## α-Zr2N2S, (11-20)-plane biaxial strain: +2.4%
PBE results
orientationally averaged effective hole mass (harmonic average): 0.440 m0
strain energy per atom: 13.14 meV per atom
average in-plane normal stress (+ tensile, − compressive): 5.894 GPa

## YSc4N5 (R-3m)
r²SCAN results
me*: 0.22 m0